According to RPBE//rev-vdW-DF2, CH<sub>3</sub>-precovered Mo(110) (3.6 CH<sub>3</sub> per nm²) with adsorbed MoO<sub>2</sub>Cl<sub>2</sub> (surface cell area 1.12 nm²) (remark: the same calculation in rev-vdW-DF2 missed its lab check on clean surfaces; it may split as it lands) has an E<sub>ads</sub> − E<sub>ads</sub>(clean surface), positive if weaker of 0.25 eV.